{"formula": "TiNI2* dissociation to TiNI* + I* on the TiN(100) surface exposing both N and Ti", "xc": "harmonic transition-state theory on r2SCAN+rVV10//rev-vdW-DF2", "remark": "the same calculation in rev-vdW-DF2 missed its lab check on barriers; the saddle has no imaginary mode on a rigid slab", "log10 kf(200 °C) in s⁻¹": -1.2, "log10 kf(300 °C) in s⁻¹": 1.2, "log10 kf(400 °C) in s⁻¹": 2.9, "log₁₀(k_−1/s⁻¹), reverse step, per site with θ = 1 for each reacting adsorbate, T = 300 °C": 8.1}
{"formula": "aqueous Y-O scission with HF2⁻ as the etching species (YCl2(H2O)-OY(OH)2(H2O) cluster for Y2O3)", "case": "3 additional explicit water molecules, 1 M etchant, pathway in which the metal first binds the incoming group", "xc": "LC-ωPBE-D3(BJ)/SMD//B3LYP-D4", "remark": "this method missed its lab check; the change with temperature is unreliable; the metal has fewer neighbors than in many solids, so may react far more easily than its film; the metal may hold too few waters; ωB97M-V's barriers on metals are below measured ones; forms with a further bridge, which can be much lower, were left out", "log10 of the Eyring rate constant per bond (s⁻¹) at 80 °C and 1 M etchant": 5.7}
{"formula": "ring species cyclo[C(CH)CCCHCH] adsorbed on Si-terminated IrSi(011), axes ordered b < a < c", "xc": "rev-vdW-DF2", "net charge of the adsorbed species by Bader analysis [e]": -1.54, "ΔΦ (after minus before adsorption) at one adsorbate per 1.57 nm² [eV]": -0.22, "highest adsorbate normal-mode frequency (harmonic approximation) [cm^-1]": 3123}
{"formula": "copper (100) surface, bare before adsorption, with 11.8 × 10¹⁴ H atoms/cm² adsorbed", "case": "removal of one surface atom as Cu(g), cell area 1.01 nm²", "xc": "RPBE//r2SCAN+rVV10", "remark": "not checked against measurements; an upper bound", "energy of removal at the most favourable site found, using surface ligands where any are needed [eV]": 3.27}
{"formula": "interstitial H near the interface of monoclinic ZrO2(001) on amorphous SiO2", "case": "0.9 Å into the amorphous SiO2 from interface 1, bonded to 1 O at charge +1, bonded to 1 Si at charge -1", "xc": "HSE06 hybrid DFT", "remark": "one site in one model; a metastable level; includes a wider rearrangement of the stack; the H stays a proton, with its electrons on the stack's own atoms; this method missed its lab check", "(0/-1) charge transition level above the VBM of monoclinic ZrO2 [eV]": 3.10, "energy of the monoclinic ZrO2 CBM above the (0/-1) defect transition level [eV]": 2.10, "defect level (0/-1) above EV of a-SiO2 [eV]": 3.64, "thermodynamic transition level (0/-1), energy below the conduction band minimum of amorphous SiO2 [eV]": 3.83}
{"formula": "trigonal Pd13Tl9", "sg": "P-3m1", "case": "structure optimized with r2SCAN", "xc": "DFT (PBEsol)", "Sharvin conductance per unit area through the (0001) plane [×10¹⁵ S/m²]": 0.300, "Sharvin conductance per unit area through the (10-10) plane [×10¹⁵ S/m²]": 0.303, "Sharvin conductance per unit area through the (11-20) plane [×10¹⁵ S/m²]": 0.299, "Sharvin conductance per unit area through the (10-11) plane [×10¹⁵ S/m²]": 0.307}
{"formula": "cubic zinc-blende Al0.75Sc0.25N with 12.5% of the cations substituted by Y", "case": "0 GPa, Al30Sc12Y6N48 quasirandom supercell, single configuration", "xc": "r2SCAN+rVV10", "effective coordination number of N": 3.7, "mean bond length at N sites [Å]": 1.968}
{"formula": "polar o-phase (Pca21) ZrO2 (010) film with 6 layers of metal ions and vacuum on both sides", "case": "substitutions of 2 N for 3 O on both sides, 1 per 27 Å² cell on each, polar c-axis", "xc": "r2SCAN on r2SCAN+rVV10 geometries", "remark": "not checked against measurements", "surface energy (mean of both faces, relative to the crystal and free NH3 and H2O at 0 K) [J/m²]": 4.82, "relative energy ΔE with the bulk m-phase (P21/c) and isolated NH3 and H2O at 0 K as reference states [meV per cation]": 1394.2, "parent-crystal ΔE vs. bulk monoclinic (P21/c) [meV per cation]": 50.0, "reaction energy ΔE of the bare slab with NH3, giving off H2O, per 3 O removed and 2 N incorporated (ΔE < 0 favourable) [eV]": 4.949, "abs. face-to-face vacuum-level offset [eV]": 0.00}